Computed values

With r2SCAN+U, we obtain for MnO8P2Sr (space group P-3, no. 147) a shortest P–O distance of 1.51 angstrom, a shortest Mn–O distance of 1.88 angstrom and a shortest Sr–O distance of 2.78 angstrom. With r2SCAN+rVV10, we obtain for C14H20O2 (space group P-1, no. 2) a stiffness coefficient c11 of 16.9 GPa, a stiffness coefficient c12 of 12.6 GPa, a stiffness coefficient c13 of 13.4 GPa, a stiffness coefficient c22 of 22.6 GPa, a stiffness coefficient c23 of 14.4 GPa and a stiffness coefficient c33 of 17.9 GPa.